Computed values

* monoclinic LiCo$_2$O$_4$ (C2/c, monoclinic): r2SCAN+U B/G ratio 2.00, longitudinal sound velocity 7.38 km s⁻¹, transverse acoustic velocity 4.05 km s⁻¹, average sound speed v$_{avg}$ 4.51 km s⁻¹, θ$_D$ 645 K, minimum lattice thermal conductivity 2.0 W/(m·K)